Calculated properties

formula & symmetry & case & functional & remark & nearest-neighbour Ar–Mg distance, charge state +2 [Å] \\
\hline
ordered Mg$_{0.5}$Zn$_{0.5}$O & #26 & Ar interstitial (Ar$_{\mathrm{i}}$), alloy with an ordered atomic arrangement & r2SCAN meta-GGA & the guest may have taken a host atom's site & 2.58 \\